{"formula": "(11-20) MgHg2STe2 surface", "sg": "P3m1", "case": "6.7 Å thick film", "xc": "PBEsol", "E_surf [J/m²]": 0.2}